Computed values

1. a free-standing (100) film of 6 cation layers cut from polar orthorhombic (Pca21) ZrO2, polar axis c, 1×2 cell, bare, doped with 2 Sc for Zr and 1 O vacancy per 51 Å² cell, dopants in the second cation layer: r2SCAN on r2SCAN+rVV10 geometries (remark: not checked against measurements; includes a move of the O vacancy to the surface) Sc dopant solution energy vs. bixbyite Sc₂O₃ taken in and monoclinic ZrO₂ expelled 0.455 eV per Sc, change in vacuum-level offset upon doping (face nearer the dopants minus far face) 0.09 eV